Q: What does r²SCAN give for orthorhombic perovskite sodium magnesium hydride (temperature: 300 K)?
A: The median mean free path of heat-carrying phonons is 40 nm, the median phonon group velocity (heat-carrying modes) is 4.0 km s⁻¹ and the median relaxation time τ of the heat carriers is 8.9 ps.

Task: estimate the r²SCAN result for potassium plumbate [P6₃/mcm, hexagonal] (temperature: 600 K).
Answer: median mean free path of heat-carrying phonons 13 nm, median phonon group velocity (heat-carrying modes) 2.6 km s⁻¹ and median relaxation time τ of the heat carriers 4.5 ps

Q: What does r²SCAN give for La₃ScO₆ [R3̄, rhombohedral] (temperature: 600 K)?
A: The median mean free path of heat-carrying phonons is 30 nm, the median phonon group velocity (heat-carrying modes) is 2.6 km s⁻¹ and the median relaxation time τ of the heat carriers is 9.1 ps.

Q: What does r²SCAN give for calcium tungsten oxide [I4₁/a, tetragonal] (temperature: 300 K)?
A: The median mean free path of heat-carrying phonons is 12 nm, the median phonon group velocity (heat-carrying modes) is 2.3 km s⁻¹ and the median relaxation time τ of the heat carriers is 5.2 ps.

Q: What does r2SCAN+rVV10 give for Cs2S [Pnma] (at 300 K)?
A: The median mean free path of heat-carrying phonons is 6.0 nm, the median phonon group velocity (heat-carrying modes) is 1.2 km s⁻¹ and the median relaxation time τ of the heat carriers is 5.0 ps.

Q: What does r2SCAN+U give for V(SeO₃)₂ [P2₁/c, monoclinic] (temperature: 600 K)?
A: The median mean free path of heat-carrying phonons is 10 nm, the median phonon group velocity (heat-carrying modes) is 2.4 km s⁻¹ and the median relaxation time τ of the heat carriers is 4.0 ps.

Task: estimate the r²SCAN result for BeCdGe₂As₄ [I4̄, tetragonal] (temperature: 300 K).
Answer: median mean free path of heat-carrying phonons 270 nm, median phonon group velocity (heat-carrying modes) 2.3 km s⁻¹ and median relaxation time τ of the heat carriers 100 ps

Task: estimate the r2SCAN+U result for Ca2CoNbO6 [P21/c] (at 600 K).
Answer: median mean free path of heat-carrying phonons 23 nm, median phonon group velocity (heat-carrying modes) 4.0 km s⁻¹ and median relaxation time τ of the heat carriers 4.5 ps